| compound | system | method | remark | result |
|---|---|---|---|---|
| OH⁻-induced rupture of the Si–Cl bond of SiCl3-Cl in aqueous media | with 3 extra explicit water molecules and 1 M etchant, via an associative route | ωB97M-V/SMD//B3LYP-D4 | this method missed its lab check | G(reactant complex) − G(separated reactants) at 25 °C 32.7 kJ mol⁻¹; activation free energy ΔG‡ from the isolated reactants to TS1 at 25 °C (H transfer with formation of the Si-O bond) 51.1 kJ mol⁻¹; free energy of the adduct intermediate relative to the isolated reactants at 25 °C -94.6 kJ mol⁻¹; G(TS2) − G(separated reactants) for the Si–Cl bond-breaking step at 25 °C -90.5 kJ mol⁻¹; Gibbs free energy of the product complex relative to the separated reactants at 25 °C -125.5 kJ mol⁻¹ |
| gaseous GeH(OMe)3 | name: trimethoxygermane | ωB97M-V//ωB97X-D3(BJ) | not checked against measurements; the ion is at best metastable | EA (adiabatic) -0.26 eV; anion VDE 1.88 eV |
| the reaction CH3CH* → CH2CH* + H* on Si-terminated hexagonal MoSi2(10-11) | - | harmonic transition-state theory on RPBE//rev-vdW-DF2 | - | lg(k_fwd/s⁻¹) at 200 °C 1.0; lg(k_fwd/s⁻¹) at 300 °C 3.0; lg(k_fwd/s⁻¹) at 400 °C 4.5; log10 of the backward rate constant in site⁻¹ s⁻¹ at 300 °C and unit coverages 6.1 |
| N in place of O at the 180° domain wall on (010) in polar orthorhombic (Pca21) Hf0.5Zr0.5O2 | with the tetragonal pattern kept and the polar layers in register, cations ordered in planes that alternate along c, at -2% biaxial strain across the polar axis, charge -1, defect at (0.25, 0.75, 0.25) of the non-polar parent's cell, 3-fold O site, one defect per 53 Å² of wall, wall moving with oxygen staying in its cation tetrahedron | r2SCAN on r2SCAN+rVV10 geometries | not checked against measurements; the periodic cell distorts the wall's potential step; a lower state, in which the wall leaves or distant rows reverse, isn't counted; corrected for a drift in the clean cell's energy; uncorrected for its images' field, which can attract the wall | energy barrier for the domain wall to step through the defect in the easier direction 0.017 eV; energy barrier for the domain wall to step through the defect in the harder direction 0.400 eV |
| the gas-phase reaction Al(CH3CH(CH3)O)(CH3)2 + Si(NH2)4 → Al(NHSi(NH2)3)(CH3)2 + CH3CH(CH3)OH | second reactant: a molecular model of an amino group; surface modeled: silicon nitride | PW6B95-D3(BJ)//ωB97X-D3(BJ) | not checked against measurements; the saddle lies below the separated products | Δ‡H at 298 K (singlet PES, referenced to separated reactants) -30.4 kJ mol⁻¹ |
| gas-phase dissociative electron attachment e⁻ + SnEt2Cl → SnEtCl + C2H5⁻ | - | PBE0-D3(BJ)//ωB97X-D3(BJ) | not checked against measurements | 0 K thermochemical threshold energy 1.65 eV |
| bare TiN(100) | reaction [C2H3O2]* + MoOCl4 → Cl* + [C2H3O2]MoOCl3* at a full inhibitor layer of acetic acid (bound by AcOH → C2H3O2* + ½ H2; 5.6 per nm²), 1.78 nm² cell | r2SCAN+rVV10 | not checked against measurements; an unconfirmed saddle; the adsorbed precursor is ionized, so this holds only at about one per cell | activation barrier from the adsorbed state 2.20 eV |
| N diffusion into the Mo(110) surface | adsorbed nitrogen at 10.7 atoms per nm² (6 per cell), only the most loosely bound atom below the surface, moving from its most favorable site at most 2.15 Å deep to the most favorable one between 2.15 and 4.3 Å deep | r2SCAN+rVV10 on rescaled rev-vdW-DF2 geometries | not checked against measurements | overall activation energy (no ZPE) 1.91 eV |